{"compound": "Ba₂GaSe(001) slab", "space_group": "Cmcm, No. 63", "system": "9.1 Å film", "method": "r²SCAN", "mean distance to the nearest neighbour [Å]": 3.020, "distance between the film's outermost nuclei [Å]": 7.439, "shortest distance between two atoms [Å]": 2.412}
{"compound": "AgAu₂CuIn(112̄0) slab", "space_group": "R3m, No. 160", "system": "8.9 Å film", "method": "r²SCAN", "mean distance to the nearest neighbour [Å]": 2.647, "distance between the film's outermost nuclei [Å]": 8.982, "shortest distance between two atoms [Å]": 2.482}
{"compound": "FePt3", "space_group": "P63/mmc", "system": "(10-11) surface, 9.7 Å film", "method": "r²SCAN", "mean distance to the nearest neighbour [Å]": 2.614, "distance between the film's outermost nuclei [Å]": 8.741, "shortest distance between two atoms [Å]": 2.499}
{"compound": "Mo₄V(010) slab", "space_group": "C2/m, No. 12", "system": "4.4 Å film", "method": "r²SCAN", "mean distance to the nearest neighbour [Å]": 2.494, "distance between the film's outermost nuclei [Å]": 2.080, "shortest distance between two atoms [Å]": 2.461}
{"compound": "SrZnSn2", "space_group": "P21/m", "system": "(010) surface, 13.5 Å film", "method": "r²SCAN", "mean distance to the nearest neighbour [Å]": 2.857, "distance between the film's outermost nuclei [Å]": 12.02, "shortest distance between two atoms [Å]": 2.612}
{"compound": "CoLaNiP₂(100) slab", "space_group": "I4̄m2, No. 119", "system": "3.8 Å film", "method": "r²SCAN", "mean distance to the nearest neighbour [Å]": 2.251, "distance between the film's outermost nuclei [Å]": 4.123, "shortest distance between two atoms [Å]": 2.094}
{"compound": "YScN2", "space_group": "R-3m", "system": "(10-10) surface, 3.8 Å film", "method": "r²SCAN", "mean distance to the nearest neighbour [Å]": 2.140, "distance between the film's outermost nuclei [Å]": 2.475, "shortest distance between two atoms [Å]": 2.076}
{"compound": "Li3CuCl4", "space_group": "R3m", "system": "(11-20) surface, 5.7 Å film", "method": "HSE", "mean distance to the nearest neighbour [Å]": 2.285, "distance between the film's outermost nuclei [Å]": 4.113, "shortest distance between two atoms [Å]": 2.257}